At the r2SCAN+rVV10 level, a slab model of the tetragonal Hf₀.₅Zr₀.₅O₂ (001) surface (P42/nmc, free-standing, 8 cation layers) (indexed on a 3.6 × 3.6 × 5.2 Å cell, Hf and Zr in alternate planes, in-plane lattice relaxed, with areas as cut, bare) (remark: not checked against measurements; the film left that phase as it relaxed, and what it became depends on the search) shows a lower principal in-plane strain from the bulk's lattice (positive if tensile) of -5.76 %, a higher principal in-plane strain from the bulk's lattice (positive if tensile) of 7.03 % and an energy gained by relaxing the in-plane lattice of 95.2 meV per cation.
According to r2SCAN+rVV10, a slab model of the tetragonal ZrO₂ (101) surface (P42/nmc, free-standing, 3 cation layers) (Miller indices based on a 3.6 × 3.6 × 5.2 Å unit cell, relaxed in-plane lattice constants, areas taken before relaxation, unpassivated) (remark: not checked against measurements; the film left that phase as it relaxed, and what it became depends on the search) has a lower principal in-plane strain from the bulk's lattice (positive if tensile) of -5.10 %, a higher principal in-plane strain from the bulk's lattice (positive if tensile) of -3.68 % and an energy gained by relaxing the in-plane lattice of 113.8 meV per cation.
According to r2SCAN+rVV10, a slab model of the tetragonal HfO₂ (101) surface (P42/nmc, free-standing, 8 cation layers) (Miller indices based on a 3.6 × 3.6 × 5.2 Å unit cell, relaxed in-plane lattice constants, areas taken before relaxation, unpassivated) (remark: not checked against measurements; the film left that phase as it relaxed, and what it became depends on the search) has a lower principal in-plane strain from the bulk's lattice (positive if tensile) of -8.68 %, a higher principal in-plane strain from the bulk's lattice (positive if tensile) of -4.92 % and an energy gained by relaxing the in-plane lattice of 89.5 meV per cation.